DFT results

At the DFT (r2SCAN) level, Pt5VTi2 in Ibam shows a volume of 15.1 Å³ per atom.
At the DFT (r2SCAN) level, Mg3Se2S in P-3m1 shows a formation energy of -1.52 eV per atom.